GFN1-xTB (tight binding) run on TaW3Se8 [P-6m2] (remark: without LO-TO splitting) finished: highest Γ-point phonon frequency = 308 cm-1
r2SCAN run on Pb3Sn2ZnTe6 [C2/m] finished: average nearest-neighbor distance at the 6-coordinate Zn site = 2.992 Å
PBEsol run on Co8Mn4VTa3 [Pm-3m], +1.5% biaxial strain in the (111) plane finished: lattice constant a = 5.864 Å, crystal density = 10.59 g/cm^3, average nearest-neighbor distance = 2.483 Å, minimum distance from Co to its nearest neighbors = 2.451 Å, distance from cobalt to the furthest atom in its first coordination sphere = 2.997 Å, strain along the (111) plane normal = -1.042 %
HSE06 run on HfGeN2O [Cc], -0.5% biaxial strain in the (001) plane finished: calculated minimum direct band gap = 4.850 eV, strain energy per atom = 0.540 meV/atom, mean in-plane stress σ∥ (positive = tensile) = -0.940 GPa